formula; space group; method; average distance from the Zn site to its 4 nearest neighbors [Å]
zinc indium aluminum oxide (Zn2InAl3O8); Cm, #8; DFT (PBEsol); 1.961
Cd5Zn3Te8; Cm; DFT (PBE); 2.707